{"compound": "IrSnSe4", "space_group": "P2/m", "method": "r2SCAN+D3(BJ)", "E_f [eV per atom]": -0.42}